Calculated properties

crystal; space group; case; method; remark; result
BrI₅PbTh; Cc, No. 9; -; GGA-PBEsol; -; "mean electronic relative permittivity 5.544; long-wavelength refractive index (mean over directions) 2.354"
Au3In4Sb2; Immm; (010) surface, 9.4 Å film; r2SCAN+SOC; -; density of states within about 0.2 eV of the Fermi level 0.337 states/eV per atom
InScO3; P63/mmc; (11-20) surface, 3.4 Å film; GGA-PBEsol; -; calculated smallest direct gap 2.491 eV
Au₃LiNa₂; P6₃/mmc, No. 194; Mg_Na defect, 1 out of 12; r2SCAN+SOC; doubtful: it includes the strain energy of another functional's geometry; substitution energy 0.06 eV
S₁₀Sn₄Zr; C2/m, No. 12; -; HSE06+D3(BJ); doubtful: it includes the strain energy of another functional's geometry; energy of formation -0.81 eV/atom
BaFGaSb(1 0 0); P4/nmm, No. 129; slab thickness = 9.6 Å; r2SCAN+SOC; -; ionization energy 3.50 eV
Pd₁₃Sn₂; P1̄, No. 2; -; HSE; -; density of states within about 0.4 eV of the Fermi level 0.627 states/eV per atom
Fe₃LaTa₂(1 1 0); P4/mmm, No. 123; slab thickness = 8.6 Å; r2SCAN+rVV10; -; "density of states within about 0.2 eV of the Fermi level 0.869 states/eV per atom; spin polarisation near the Fermi level -13.47 %; largest spin moment on one atom 2.480 μB"
Al₂CuMo₅; P4̄m2, No. 115; neutral Al_Mo defect (next to 4 Al, 2 Cu and 8 Mo), 32 atoms per supercell; LDA; -; density of states within about 0.4 eV of the Fermi level 0.606 states/eV per atom
S₅SnTeW₂; Cm, No. 8; 2D form, 1L nanosheet; MS-PBEl; doubtful; ionization energy 5.80 eV
Ta8VCr3Fe4; P4/mmm; -; r²SCAN; doubtful: the cells may be in different spin or electronic states, so their differences needn't come from the stated change; energy of mixing from Ta2CrFe and Ta2VFe in the Pm-3m structure -1.783 meV/atom
BaRhSbO6; P312; Pt substituting for Rh, 1 in 6; r²SCAN; -; substitution energy 0.69 eV